{"formula": "In2PN", "sg": "P-4m2", "case": "at 2 GPa", "xc": "HSEsol", "calculated bandgap [eV]": 0.0}
{"formula": "SnGe", "sg": "I-4m2", "case": "+1.6% biaxial strain in the (001) plane", "xc": "GGA-PBEsol", "calculated bandgap [eV]": 0.0}
{"formula": "SnF2Br2", "sg": "Cmmm, orthorhombic", "case": "+1.2% biaxial strain in the (010) plane", "xc": "DFT-LDA", "calculated bandgap [eV]": 1.1}
{"formula": "CdMgTe2", "sg": "P3m1", "xc": "HSE06@PBE", "calculated bandgap [eV]": 1.9}